We ran r²SCAN+rVV10//rev-vdW-DF2 on cyclo[C(CHC)CHCHCHCHCH]* → cyclo[C(CC)CHCHCHCHCH]* + H* on Ru(10-15) (remark: the same calculation in rev-vdW-DF2 missed its lab check) and found that its activation barrier from the adsorbed reactant is 0.74 eV.
We ran rev-vdW-DF2 on the reaction MoCp(CO)(NO)* → MoCp(CO)* + NO* on Mo(110) (remark: this method missed its lab check; an earlier saddle may be higher) and found that its activation barrier from the adsorbed reactant is 0.90 eV.